Relaxed structures from a DFT study of interstitial F in a stack of amorphous HfO2 between TiN(001) electrodes

They can include metastable forms and reference structures, such as a clean host or a free molecule. Learned potentials proposed many of the starting structures, and made any amorphous part.

A periodic cell (FHf53N65O106Ti65), relaxed in r2SCAN:
290
Lattice="10.79 0 0 0 10.79 0 -0.3902 -0.1193 27.2244" pbc="T T T"
N 0.338 0.308 0.029
Ti 2.42 0.716 0.02
N 4.494 1.159 0.027
Ti 6.554 1.677 0.044
N 8.635 1.989 0.03
Ti 8.175 4.075 0.043
Ti 1.639 4.926 0.027
Ti 5.712 5.724 0.002
N 7.792 6.151 0.023
N 1.163 6.941 0.008
Ti 3.254 7.341 0.026
Ti 7.337 8.14 0.041
Ti 10.707 2.303 0.065
Ti 9.865 6.562 0.062
Ti 0.76 9.046 0.08
Ti 4.891 9.883 0.053
Ti 9.084 10.768 0.087
Ti 2.837 9.449 2.034
Ti 6.954 10.299 2.042
Ti 0.345 0.315 2.13
N 2.418 0.737 2.105
Ti 4.495 1.15 2.102
N 6.555 1.577 2.103
Ti 8.621 1.989 2.116
N 10.717 2.394 2.057
Ti 2.027 2.806 2.065
N 4.076 3.236 2.059
Ti 6.139 3.643 2.069
N 8.215 4.067 2.1
Ti 10.303 4.501 2.061
N 1.59 4.883 2.084
Ti 3.642 5.316 2.058
N 5.724 5.723 2.067
Ti 7.792 6.139 2.116
N 9.875 6.551 2.12
Ti 1.17 6.95 2.115
N 3.246 7.376 2.088
Ti 5.324 7.8 2.104
N 7.383 8.214 2.1
Ti 9.457 8.615 2.055
N 0.757 9.035 2.131
N 4.895 9.869 2.117
N 9.051 10.704 2.121
Ti 10.727 2.403 4.015
Ti 2.397 0.737 4.24
N 4.476 1.157 4.223
Ti 6.552 1.551 4.197
N 8.655 1.988 4.226
N 1.989 2.816 4.213
Ti 4.07 3.246 4.172
N 6.144 3.647 4.185
Ti 8.23 4.065 4.186
N 10.306 4.461 4.221
Ti 1.592 4.877 4.192
N 3.657 5.308 4.198
Ti 5.727 5.727 4.187
N 7.81 6.136 4.221
Ti 9.877 6.555 4.223
N 1.17 6.966 4.203
Ti 3.247 7.387 4.194
N 5.319 7.796 4.191
Ti 7.392 8.224 4.215
N 9.468 8.63 4.226
Ti 0.758 9.061 4.204
N 2.826 9.46 4.218
Ti 4.891 9.859 4.214
N 6.971 10.283 4.213
Ti 9.06 10.696 4.229
N 0.333 0.343 4.264
F -0.032 2.419 6.238
N 2.384 0.775 6.343
N 6.525 1.554 6.325
Ti 8.442 1.95 6.255
Ti 2.17 2.853 6.326
N 4.096 3.234 6.294
Ti 6.115 3.651 6.303
N 8.241 4.051 6.317
Ti 10.293 4.644 6.338
N 1.58 4.891 6.328
N 5.742 5.725 6.285
Ti 7.807 6.129 6.332
N 9.88 6.569 6.338
Ti 1.161 7.006 6.29
N 3.253 7.391 6.29
Ti 5.345 7.808 6.281
N 7.404 8.206 6.326
N 0.747 9.032 6.323
N 4.905 9.866 6.327
Ti 0.345 0.174 6.383
Ti 4.502 1.157 6.357
Ti 3.675 5.3 6.35
Ti 9.472 8.584 6.378
Ti 2.823 9.481 6.401
Ti 6.983 10.261 6.382
N 9.06 10.701 6.351
N 9.162 2.097 8.113
Ti 3.265 7.362 8.269
Ti 2.334 0.753 8.398
Ti 6.469 1.488 8.418
N 1.998 2.853 8.411
Ti 4.101 3.315 8.388
N 6.139 3.637 8.383
Ti 8.185 3.888 8.421
N 10.359 4.48 8.421
Ti 1.588 4.971 8.447
Ti 5.73 5.755 8.351
Ti 9.97 6.528 8.43
N 1.187 6.995 8.417
N 5.329 7.793 8.393
Ti 7.393 8.245 8.392
Ti 0.75 9.004 8.409
Ti 4.929 9.786 8.388
Ti 9.029 -0.027 8.477
N 3.674 5.353 8.522
N 7.833 6.077 8.472
N 2.837 9.424 8.54
N 0.357 0.393 8.588
N 4.425 1.175 8.553
N 9.498 8.655 8.555
N 6.944 10.224 8.579
Ti 0.113 2.611 8.918
N 8.286 1.854 9.173
O 5.745 5.757 10.405
O 8.233 4.067 10.525
O 7.636 8.137 10.477
O 0.756 9.209 10.537
O 4.072 3.34 10.582
O 1.691 5.181 10.573
Hf 7.705 5.972 10.619
O 9.845 6.48 10.578
O 4.781 10.022 10.635
O 2.425 0.553 10.651
O 6.45 1.243 10.676
Hf 4.4 1.405 10.729
O 10.508 2.35 10.694
Hf 3.784 5.338 10.719
Hf 2.843 9.237 10.67
O 9.056 10.584 10.752
O 3.432 7.374 11.149
Hf 9.712 8.475 11.167
Hf 0.301 0.501 11.268
Hf 8.261 2.219 11.338
Hf 6.757 9.866 11.275
Hf 0.551 5.559 12.172
O 5.701 8.468 12.545
O 7.633 6.118 12.683
O 8.331 8.976 12.657
O 1.267 1.326 12.839
O 4.145 1.629 12.786
O 7.111 3.06 12.79
O 4.224 5.396 12.806
O 10.513 7.384 12.771
O 2.634 9.259 12.835
O -0.105 9.889 12.837
O 9.563 1.544 12.863
O 6.988 0.249 12.973
O 10.001 4.31 12.981
O 1.879 3.974 13.059
Hf 3.969 7.474 13.277
O 1.879 6.577 13.536
Hf 3.795 3.585 13.698
Hf 2.788 0.419 13.772
Hf 7.179 7.762 13.817
Hf 8.951 10.622 13.829
Hf 7.757 4.489 13.889
Hf 0.381 2.842 13.971
Hf 0.836 8.431 14.143
O 5.458 7.16 14.69
O 4.432 10.274 14.735
Hf 6.097 0.721 14.79
O 2.445 2.185 14.85
O 7.365 9.382 15.028
O 5.002 2.343 15.146
O 6.24 4.7 15.119
O 8.046 1.142 15.201
O 2.929 7.88 15.184
O 1.741 10.127 15.188
O 9.913 9.567 15.349
O 8.946 3.851 15.381
O 0.58 4.608 15.445
O 8.169 6.526 15.357
O -0.087 1.534 15.516
O 3.441 4.513 15.484
Hf 2.043 5.962 15.618
O 0.284 7.144 15.786
Hf 9.743 5.497 16.412
Hf 6.206 6.212 16.405
Hf 3.757 9.399 16.459
Hf 3.537 2.606 16.613
O 6.197 -0.041 16.744
Hf 9.035 2.281 16.662
Hf 0.409 10.622 16.663
Hf 8.025 9.623 16.938
O 3.288 0.656 17.074
O 4.79 7.755 17.129
O 9.343 0.416 17.438
O 7.355 2.408 17.675
O 10.193 3.634 17.709
O 7.684 5.262 17.701
O 2.101 6.37 17.683
O 1.98 9.288 17.722
O 5.019 5.196 17.81
O 7.262 7.87 17.841
O 4.935 2.512 18.045
O 2.369 3.603 17.988
O 10.134 9.095 17.996
O 1.029 1.096 18.13
O 10.06 6.405 18.272
Hf 0.799 7.743 18.537
O 4.489 9.877 18.489
Hf 5.957 0.823 18.678
Hf 6.399 3.85 18.687
O 7.568 10.406 18.858
Hf 3.293 5.232 18.951
Hf 2.681 0.107 19.06
Hf 0.689 2.884 19.126
Hf 5.393 8.099 19.059
Hf 8.321 6.517 19.406
Hf 9.525 10.387 19.598
O 9.749 1.604 19.801
O 3.803 7.05 19.934
O 6.832 2.123 20.079
O 6.388 6.631 20.087
O 0.712 10.042 20.106
O 4.441 1.01 20.198
O 4.7 4.22 20.225
O 7.629 4.547 20.23
O 8.651 8.479 20.189
O 1.963 1.639 20.421
O 2.071 4.366 20.402
O 1.157 7.09 20.398
O 10.349 3.827 20.551
O 5.957 9.343 20.611
O 3.061 9.648 20.762
Hf 8.541 2.812 20.869
O 9.376 6.254 21.191
Hf 3.444 2.849 21.482
Hf 0.456 5.36 21.507
Hf 5.752 5.375 21.675
Hf 1.51 -0.015 21.834
Hf 2.793 7.643 21.769
Hf 7.659 9.068 21.84
Hf 4.721 10.448 21.813
O 9.07 10.623 21.786
O 3.299 0.966 22.557
O 6.661 7.243 22.637
O 4.985 3.507 22.687
O 4.172 6.174 22.656
O 8.417 2.372 22.777
O 1.722 6.242 22.831
O 4.277 8.673 22.778
O 2.224 3.556 22.936
O 1.712 9.117 22.914
O 6.449 10.391 22.944
O 0.545 1.222 23.037
O 7.099 4.782 22.996
O 10.08 4.803 23.105
Hf 8.553 6.203 23.056
O 9.005 8.208 23.09
Hf 9.442 0.997 23.584
Hf 2.967 5.24 24.302
Hf 5.183 7.561 24.298
Hf 1.735 2.391 24.65
Hf 5.948 3.598 24.589
O 8.578 10.523 24.944
O 10.363 2.308 25.046
O 5.14 5.561 24.973
O 9.269 6.394 25.039
O 3.097 7.264 24.976
Hf 2.34 9.282 24.956
O 2.14 0.51 25.145
O 6.126 1.621 25.053
O 3.625 3.31 25.076
Hf 9.853 4.32 25.091
O 1.203 4.564 25.135
O 6.955 8.287 25.099
Hf 9.225 8.479 25.102
O 4.556 9.552 25.112
Hf 6.408 10.453 25.053
O 7.871 3.902 25.223
O 0.354 8.94 25.199
N 1.625 2.643 27.04
N 5.74 3.567 27.039
N 3.254 5.19 27.137
N 2.445 9.304 27.115
Ti 3.691 3.102 27.184
N 9.918 4.347 27.186
N 4.935 7.664 27.169
N 9.05 8.526 27.2
N 6.582 10.218 27.159

A periodic cell (FHf53N65O106Ti65), relaxed in r2SCAN:
290
Lattice="10.79 0 0 0 10.79 0 -0.3902 -0.1193 27.2244" pbc="T T T"
N 0.336 0.31 0.025
Ti 2.423 0.718 0.017
N 4.494 1.161 0.035
N 8.63 1.993 0.035
Ti 8.171 4.075 0.039
Ti 1.637 4.934 0.021
Ti 5.711 5.727 0.005
N 7.786 6.155 0.026
N 1.16 6.947 0.009
Ti 3.253 7.343 0.027
Ti 7.327 8.143 0.039
Ti 6.551 1.68 0.052
Ti 10.707 2.306 0.051
Ti 9.858 6.568 0.058
Ti 0.761 9.05 0.081
Ti 4.887 9.884 0.056
Ti 9.077 10.769 0.088
N 10.718 2.401 2.022
Ti 2.04 2.809 2.046
Ti 10.295 4.515 2.049
Ti 2.833 9.456 2.037
Ti 6.944 10.303 2.048
Ti 0.342 0.325 2.129
N 2.416 0.74 2.105
Ti 4.485 1.153 2.115
N 6.554 1.581 2.114
Ti 8.623 1.995 2.12
N 4.078 3.241 2.067
Ti 6.14 3.644 2.077
N 8.213 4.07 2.106
N 1.59 4.888 2.076
Ti 3.644 5.319 2.062
N 5.723 5.724 2.075
Ti 7.788 6.14 2.121
N 9.873 6.557 2.117
Ti 1.171 6.957 2.119
N 3.242 7.379 2.095
Ti 5.319 7.799 2.113
N 7.376 8.216 2.1
Ti 9.452 8.613 2.053
N 0.752 9.04 2.131
N 4.889 9.872 2.124
N 9.045 10.708 2.114
Ti 10.719 2.411 3.974
Ti 2.407 0.755 4.245
N 4.484 1.158 4.239
Ti 6.553 1.549 4.215
N 2.018 2.83 4.181
Ti 4.086 3.256 4.179
N 6.157 3.649 4.203
Ti 8.236 4.056 4.207
N 10.301 4.497 4.184
Ti 1.6 4.892 4.184
N 3.659 5.312 4.205
Ti 5.721 5.733 4.202
N 7.806 6.136 4.224
Ti 9.871 6.566 4.212
N 1.164 6.976 4.21
Ti 3.242 7.391 4.207
N 5.312 7.797 4.201
Ti 7.383 8.227 4.229
N 9.459 8.626 4.215
Ti 0.753 9.05 4.206
N 2.818 9.467 4.227
Ti 4.88 9.856 4.225
N 6.957 10.285 4.213
Ti 9.035 10.694 4.212
N 0.327 0.348 4.273
N 8.651 1.99 4.272
F 0.192 2.78 5.93
Ti 0.298 0.233 6.338
Ti 2.18 2.851 6.35
N 4.111 3.239 6.312
Ti 6.113 3.637 6.324
Ti 10.285 4.658 6.33
N 1.592 4.91 6.34
N 5.74 5.726 6.298
Ti 7.824 6.113 6.339
N 9.875 6.588 6.343
Ti 1.146 6.987 6.306
N 3.24 7.394 6.303
Ti 5.332 7.805 6.292
N 7.389 8.2 6.331
N 4.895 9.871 6.346
N 8.955 10.562 6.262
N 2.345 0.776 6.379
Ti 4.457 1.161 6.382
N 6.541 1.555 6.369
Ti 8.525 1.941 6.364
N 8.248 4.018 6.352
Ti 3.666 5.3 6.364
Ti 9.471 8.583 6.38
N 0.741 9.046 6.355
Ti 2.81 9.49 6.421
Ti 6.962 10.268 6.374
N 10.053 1.455 7.386
Ti 3.258 7.349 8.282
N 1.937 2.827 8.444
Ti 4.088 3.313 8.404
N 6.133 3.649 8.388
N 10.305 4.446 8.413
Ti 5.714 5.774 8.361
Ti 9.963 6.518 8.438
N 1.176 6.983 8.415
N 5.328 7.807 8.405
Ti 7.405 8.255 8.394
Ti 4.925 9.788 8.405
Ti 9.12 0.032 8.468
Ti 2.335 0.78 8.464
Ti 6.562 1.507 8.472
Ti 8.174 3.982 8.45
Ti 1.55 4.907 8.466
N 3.655 5.34 8.534
N 7.816 6.12 8.485
N 9.508 8.638 8.549
Ti 0.737 9.02 8.458
N 6.981 10.259 8.546
N 4.449 1.183 8.571
N 2.848 9.41 8.562
Ti -0.063 2.494 8.812
N 8.4 2.041 8.899
N 0.478 0.256 8.978
O 5.724 5.761 10.408
O 8.204 4.101 10.516
O 7.642 8.15 10.48
O 6.496 1.241 10.647
O 4.075 3.328 10.589
O 1.676 5.181 10.575
Hf 7.675 6.006 10.639
O 9.836 6.479 10.594
O 0.803 9.055 10.602
O 4.824 10.012 10.625
O 2.507 0.52 10.742
Hf 4.434 1.398 10.749
O 10.425 2.324 10.681
Hf 3.763 5.323 10.739
Hf 2.867 9.218 10.694
O 9.02 10.62 10.727
Hf 0.303 0.5 11.214
Hf 8.3 2.226 11.237
O 3.455 7.356 11.156
Hf 9.723 8.463 11.196
Hf 6.781 9.872 11.291
Hf 0.536 5.563 12.181
O 5.707 8.457 12.553
O 7.164 3.034 12.739
O 7.627 6.117 12.692
O 8.327 8.991 12.663
O 1.262 1.351 12.815
O 4.176 1.636 12.807
O 4.218 5.386 12.816
O 10.461 7.364 12.82
O 2.648 9.239 12.847
O -0.11 9.887 12.815
O 9.536 1.561 12.871
O 6.96 0.238 12.989
O 9.988 4.314 12.98
O 1.869 3.984 13.066
Hf 3.976 7.471 13.286
O 1.865 6.588 13.532
Hf 2.772 0.418 13.73
Hf 3.784 3.581 13.715
Hf 7.185 7.765 13.832
Hf 8.945 10.649 13.822
Hf 7.769 4.458 13.856
Hf 0.363 2.829 13.951
Hf 0.824 8.438 14.141
O 5.462 7.157 14.696
O 4.415 10.283 14.735
Hf 6.078 0.72 14.796
O 2.445 2.174 14.844
O 7.353 9.381 15.039
O 6.248 4.695 15.091
O 8.029 1.139 15.213
O 5.002 2.354 15.166
O 2.93 7.878 15.188
O 1.733 10.138 15.169
O 9.911 9.576 15.337
O 8.933 3.85 15.382
O 0.562 4.622 15.438
O 8.167 6.538 15.375
O -0.099 1.536 15.508
O 3.432 4.512 15.497
Hf 2.033 5.963 15.61
O 0.29 7.161 15.815
Hf 9.731 5.497 16.408
Hf 6.203 6.191 16.393
Hf 3.755 9.4 16.455
Hf 3.525 2.597 16.615
Hf 0.405 10.625 16.65
Hf 9.025 2.282 16.661
O 6.178 -0.049 16.751
Hf 8.018 9.626 16.939
O 3.277 0.651 17.079
O 4.792 7.755 17.127
O 9.341 0.417 17.438
O 7.347 2.403 17.678
O 10.186 3.631 17.708
O 7.675 5.255 17.704
O 2.105 6.361 17.676
O 1.97 9.288 17.713
O 5.014 5.188 17.809
O 7.262 7.872 17.854
O 2.361 3.598 17.992
O 10.128 9.094 17.99
O 1.019 1.097 18.128
O 4.923 2.508 18.052
O 10.049 6.395 18.273
Hf 0.791 7.73 18.505
O 4.476 9.873 18.496
Hf 5.946 0.819 18.681
Hf 6.389 3.843 18.688
Hf 3.288 5.228 18.946
O 7.564 10.412 18.859
Hf 2.666 0.103 19.058
Hf 0.679 2.884 19.124
Hf 5.387 8.099 19.052
Hf 8.308 6.524 19.398
Hf 9.525 10.39 19.587
O 9.742 1.607 19.801
O 3.798 7.047 19.932
O 6.824 2.122 20.083
O 6.38 6.637 20.092
O 0.708 10.058 20.107
O 4.432 1.011 20.203
O 4.693 4.218 20.227
O 7.612 4.549 20.237
O 8.65 8.489 20.189
O 1.957 1.643 20.422
O 2.064 4.37 20.403
O 1.15 7.098 20.379
O 10.337 3.836 20.547
O 5.951 9.347 20.611
O 3.054 9.648 20.764
Hf 8.532 2.815 20.867
O 9.363 6.263 21.186
Hf 3.439 2.848 21.476
Hf 0.445 5.374 21.489
Hf 5.751 5.374 21.669
Hf 1.506 -0.01 21.835
Hf 2.789 7.646 21.755
Hf 7.655 9.077 21.832
Hf 4.714 10.45 21.811
O 9.063 10.633 21.788
O 3.293 0.967 22.561
O 6.656 7.253 22.639
O 4.985 3.506 22.687
O 4.172 6.178 22.653
O 8.414 2.385 22.779
O 1.719 6.244 22.817
O 4.265 8.676 22.78
O 2.229 3.554 22.94
O 1.704 9.118 22.914
O 6.441 10.395 22.947
O 0.541 1.225 23.04
O 7.093 4.793 23.004
O 10.079 4.819 23.099
Hf 8.548 6.214 23.051
O 8.999 8.218 23.09
Hf 9.435 0.999 23.576
Hf 2.964 5.242 24.288
Hf 5.182 7.562 24.289
Hf 1.734 2.392 24.649
Hf 5.942 3.603 24.583
Hf 2.34 9.281 24.947
O 8.572 10.53 24.943
O 10.359 2.315 25.039
O 5.136 5.564 24.975
O 9.263 6.401 25.038
O 3.093 7.264 24.976
O 2.142 0.51 25.146
O 6.122 1.626 25.062
O 3.627 3.316 25.078
Hf 9.849 4.324 25.079
O 1.202 4.572 25.131
O 6.95 8.291 25.104
Hf 9.222 8.486 25.098
O 4.553 9.552 25.115
Hf 6.402 10.458 25.051
O 7.867 3.905 25.226
O 0.352 8.94 25.203
N 1.625 2.646 27.032
N 5.74 3.571 27.048
N 3.253 5.193 27.145
N 2.443 9.308 27.116
Ti 3.69 3.111 27.183
N 9.915 4.354 27.173
N 4.93 7.668 27.18
N 9.045 8.531 27.198
N 6.577 10.22 27.161

A periodic cell (FHf53N65O106Ti65), relaxed in r2SCAN:
290
Lattice="10.79 0 0 0 10.79 0 -0.3902 -0.1193 27.2244" pbc="T T T"
N 0.312 0.291 0.031
Ti 2.397 0.696 0.016
N 4.472 1.141 0.021
Ti 6.523 1.655 0.044
N 8.619 1.971 0.035
Ti 10.678 2.291 0.049
Ti 8.155 4.04 0.032
Ti 1.609 4.911 0.011
Ti 5.69 5.708 -0.001
N 7.762 6.134 0.026
Ti 9.831 6.535 0.045
Ti 3.239 7.329 0.017
Ti 7.313 8.126 0.04
Ti 0.746 9.012 0.079
Ti 4.868 9.86 0.051
Ti 9.062 10.757 0.086
Ti 2.003 2.751 2.031
Ti 10.244 4.459 2.034
N 1.563 4.857 1.995
Ti 2.817 9.436 2.026
Ti 6.938 10.292 2.044
Ti 0.312 0.306 2.13
N 2.393 0.711 2.1
Ti 4.471 1.139 2.105
N 6.534 1.56 2.114
Ti 8.608 1.967 2.123
N 10.689 2.371 2.088
N 4.048 3.212 2.058
Ti 6.106 3.618 2.053
N 8.181 4.041 2.1
Ti 3.63 5.292 2.063
N 5.702 5.702 2.062
Ti 7.776 6.124 2.12
N 9.851 6.529 2.114
Ti 1.139 6.939 2.098
N 3.224 7.358 2.076
Ti 5.309 7.785 2.1
N 7.365 8.201 2.099
Ti 9.433 8.591 2.061
N 0.733 9.017 2.127
N 4.878 9.856 2.115
N 9.028 10.689 2.127
Ti 1.566 4.857 3.95
N 0.315 0.299 4.241
Ti 2.399 0.705 4.203
N 4.458 1.143 4.231
Ti 6.534 1.536 4.227
N 8.604 1.963 4.225
Ti 10.679 2.375 4.194
N 1.974 2.768 4.161
Ti 4.025 3.222 4.195
N 6.101 3.629 4.191
Ti 8.164 4.03 4.184
N 10.239 4.445 4.165
N 3.614 5.281 4.224
Ti 5.701 5.72 4.18
N 7.783 6.123 4.218
Ti 9.875 6.512 4.243
N 1.148 6.926 4.232
Ti 3.218 7.373 4.19
N 5.308 7.784 4.191
Ti 7.39 8.22 4.215
N 9.453 8.604 4.222
Ti 0.728 9.031 4.2
N 2.811 9.444 4.212
Ti 4.893 9.847 4.222
N 6.956 10.271 4.217
Ti 9.022 10.681 4.242
F 1.243 4.421 5.857
N 3.302 7.491 6.233
N 2.389 0.703 6.342
N 6.53 1.544 6.336
Ti 8.599 1.954 6.333
N 4.018 3.243 6.33
Ti 6.15 3.614 6.324
N 8.152 4.026 6.311
Ti 10.081 4.416 6.329
Ti 3.757 5.304 6.336
N 5.739 5.721 6.313
Ti 7.814 6.125 6.329
N 9.908 6.521 6.342
Ti 1.142 7.061 6.33
Ti 5.344 7.816 6.289
N 7.396 8.205 6.329
N 0.729 9.052 6.346
N 4.9 9.872 6.339
Ti 0.307 0.326 6.36
Ti 4.445 1.165 6.371
N 10.659 2.364 6.354
Ti 1.985 2.619 6.36
Ti 9.457 8.61 6.362
Ti 2.819 9.512 6.403
Ti 6.962 10.271 6.377
N 9.029 10.684 6.369
N 2.146 5.721 7.267
Ti 3.138 7.223 8.223
Ti 2.339 0.783 8.425
Ti 6.555 1.508 8.404
Ti 4.085 3.297 8.406
N 6.134 3.609 8.397
Ti 8.16 3.95 8.389
N 10.326 4.484 8.412
Ti 5.746 5.797 8.402
Ti 9.963 6.533 8.421
N 5.304 7.788 8.398
Ti 7.42 8.247 8.399
Ti 0.677 9.028 8.429
Ti 4.953 9.784 8.395
N 8.573 1.958 8.516
Ti 10.665 2.439 8.486
N 1.95 2.865 8.455
N 7.822 6.108 8.49
N 9.475 8.627 8.545
N 2.841 9.379 8.541
Ti 9 10.709 8.461
N 0.32 0.347 8.556
N 4.446 1.18 8.558
N 6.959 10.236 8.572
N 3.844 5.289 8.719
N 1.054 7.138 8.672
Ti 1.493 4.857 8.8
O 8.211 4.029 10.443
O 10.385 2.297 10.495
O 5.819 5.797 10.47
O 7.668 8.145 10.491
O 0.748 9.285 10.542
O 2.456 0.568 10.634
O 6.534 1.281 10.582
Hf 7.783 5.967 10.644
O 9.866 6.497 10.638
Hf 2.845 9.235 10.648
O 4.8 10.034 10.642
Hf 4.442 1.408 10.725
O 4.1 3.344 10.679
O 1.756 5.21 10.702
O 9.002 10.655 10.703
Hf 3.895 5.361 10.823
Hf 0.316 0.599 11.207
Hf 8.322 2.2 11.241
O 3.463 7.392 11.21
Hf 9.739 8.515 11.198
Hf 6.785 9.872 11.272
Hf 0.555 5.608 12.249
O 5.735 8.485 12.561
O 7.234 3.045 12.739
O 7.675 6.124 12.7
O 8.347 9.02 12.657
O 1.3 1.394 12.793
O 4.195 1.608 12.805
O 9.598 1.573 12.811
O 10.495 7.426 12.82
O 2.629 9.279 12.841
O -0.099 9.939 12.811
O 6.989 0.272 12.95
O 4.268 5.428 12.9
O 10.018 4.331 12.995
O 1.899 4.015 13.111
Hf 3.995 7.534 13.31
O 1.878 6.618 13.566
Hf 2.789 0.429 13.743
Hf 3.808 3.591 13.727
Hf 7.22 7.777 13.83
Hf 8.973 10.672 13.82
Hf 7.786 4.475 13.879
Hf 0.398 2.854 13.976
Hf 0.838 8.484 14.162
O 5.501 7.204 14.714
O 4.431 10.276 14.725
Hf 6.094 0.726 14.767
O 2.453 2.185 14.854
O 7.394 9.419 15.02
O 6.259 4.709 15.099
O 8.035 1.195 15.168
O 5.012 2.355 15.156
O 2.95 7.906 15.201
O 1.756 10.163 15.191
O 9.953 9.564 15.306
O 8.961 3.865 15.386
O 0.586 4.635 15.448
O 8.189 6.55 15.379
O -0.099 1.529 15.489
O 3.449 4.516 15.513
Hf 2.057 5.981 15.622
O 0.31 7.172 15.838
Hf 9.752 5.507 16.421
Hf 6.215 6.209 16.404
Hf 3.777 9.417 16.466
Hf 3.538 2.608 16.622
O 6.186 -0.045 16.734
Hf 9.028 2.286 16.658
Hf 0.404 10.62 16.66
Hf 8.008 9.615 16.95
O 3.306 0.662 17.092
O 4.792 7.757 17.137
O 9.328 0.408 17.406
O 7.354 2.409 17.673
O 10.197 3.632 17.704
O 7.688 5.259 17.703
O 2.119 6.367 17.687
O 1.978 9.295 17.715
O 5.026 5.2 17.816
O 7.259 7.864 17.847
O 2.367 3.597 17.994
O 10.125 9.096 17.988
O 1.025 1.099 18.116
O 4.936 2.521 18.052
O 10.059 6.396 18.284
Hf 0.799 7.736 18.509
O 4.489 9.872 18.5
Hf 5.943 0.823 18.675
Hf 6.401 3.85 18.69
O 7.56 10.411 18.853
Hf 3.295 5.223 18.954
Hf 2.673 0.104 19.06
Hf 0.683 2.882 19.124
Hf 5.381 8.088 19.065
Hf 8.315 6.515 19.407
Hf 9.517 10.381 19.6
O 9.737 1.599 19.784
O 3.801 7.04 19.942
O 6.825 2.118 20.077
O 6.384 6.623 20.091
O 0.703 10.052 20.102
O 4.432 1.008 20.198
O 4.696 4.214 20.228
O 7.628 4.54 20.235
O 8.64 8.481 20.186
O 1.953 1.636 20.418
O 2.064 4.364 20.402
O 1.152 7.092 20.38
O 10.34 3.82 20.548
O 5.949 9.338 20.612
O 3.051 9.642 20.758
Hf 8.534 2.803 20.867
O 9.37 6.259 21.185
Hf 3.433 2.844 21.481
Hf 0.443 5.362 21.493
Hf 5.741 5.37 21.678
Hf 1.501 -0.017 21.834
Hf 2.779 7.638 21.761
Hf 7.646 9.063 21.837
Hf 4.71 10.441 21.811
O 9.055 10.62 21.777
O 3.287 0.958 22.555
O 6.646 7.239 22.637
O 4.971 3.5 22.689
O 4.159 6.168 22.657
O 8.405 2.365 22.775
O 1.708 6.235 22.819
O 4.261 8.666 22.775
O 2.213 3.544 22.935
O 1.694 9.109 22.907
O 6.436 10.384 22.945
O 0.525 1.215 23.03
O 7.087 4.779 22.999
Hf 8.54 6.198 23.049
O 10.066 4.799 23.091
O 8.991 8.205 23.088
Hf 9.424 0.984 23.582
Hf 2.948 5.225 24.29
Hf 5.163 7.549 24.295
Hf 5.924 3.584 24.591
Hf 1.717 2.377 24.654
Hf 2.317 9.267 24.948
O 8.557 10.51 24.944
O 10.338 2.291 25.04
O 5.12 5.549 24.974
O 9.239 6.38 25.034
O 3.076 7.249 24.971
O 2.119 0.491 25.135
O 6.104 1.605 25.051
O 3.606 3.296 25.073
Hf 9.827 4.304 25.074
O 1.18 4.557 25.117
O 6.936 8.275 25.102
Hf 9.201 8.467 25.102
O 4.537 9.537 25.11
Hf 6.389 10.44 25.052
O 7.848 3.878 25.218
O 0.331 8.925 25.196
N 1.597 2.621 27.018
N 5.718 3.549 27.034
N 3.236 5.173 27.138
N 2.424 9.285 27.109
Ti 3.674 3.078 27.175
N 9.889 4.324 27.169
N 0.749 6.811 27.215
N 4.912 7.647 27.165
N 9.03 8.508 27.202
N 6.558 10.198 27.161
